According to r2SCAN+rVV10//rev-vdW-DF2, the reaction CNH* → NH* + C* on Co(0001) (remark: the same calculation in rev-vdW-DF2 missed its lab check) has an E_TS − E_IS, with the adsorbed reactant as initial state of 1.30 eV. According to optB88-vdW//rev-vdW-DF2, N2O* dissociation to NO* + N* at the (111) surface of copper (remark: the same calculation in rev-vdW-DF2 missed its lab check) has an E_TS − E_IS, with the adsorbed reactant as initial state of 1.41 eV and an apparent activation energy relative to the gas-phase reactant of 1.20 eV. At the RPBE//rev-vdW-DF2 level, the reaction Ru(CH2CHCH2)(CH2CCH2)(cod)* → Ru(CH2CHCH2)(cod)* + CH2CCH2* on Ru(0001) (cod: 1,5-cyclooctadiene) (remark: a bond is so stretched that an adsorbate may be little more than its pieces; the barrier may be far too high, as the path may not begin at the reactant's lowest pose) shows an E_TS − E_IS, with the adsorbed reactant as initial state of 0.30 eV. At the RPBE//rev-vdW-DF2 level, the reaction CHNH* → HCN* + H* on Ni/Si-terminated NiSi(010) (axes b < a < c) shows an E_TS − E_IS, with the adsorbed reactant as initial state of 1.26 eV. At the RPBE//rev-vdW-DF2 level, the reaction tmeda* → CH3N(CH3)CH2CHN(CH3)CH3* + H* on Al/Co-terminated CoAl(110) (tmeda: tetramethylethylenediamine) (remark: the barrier may be too low, as DFT didn't follow the whole path; the reactant is unbound in this method, so this means little) shows an E_TS − E_IS, with the adsorbed reactant as initial state of 0.73 eV. At the optB88-vdW//rev-vdW-DF2 level, the reaction MoO2F* → MoO2* + F* on Mo(111) (remark: the same calculation in rev-vdW-DF2 missed its lab check; the saddle has no imaginary mode on a rigid slab) shows an E_TS − E_IS, with the adsorbed reactant as initial state of 0.27 eV. At the r2SCAN+rVV10//rev-vdW-DF2 level, the elementary step SiHCl* + * → SiCl* + H* on Mo5Si3(110) with Si termination (remark: the same calculation in rev-vdW-DF2 missed its lab check) shows an E_TS − E_IS, with the adsorbed reactant as initial state of 0.44 eV. At the rev-vdW-DF2 level, CH3C(O)CHCHCHCH* dissociation to CH3C(O)CHCCHCH* + H* at the (111) surface of iridium (remark: this method missed its lab check) shows an E_TS − E_IS, with the adsorbed reactant as initial state of 0.46 eV.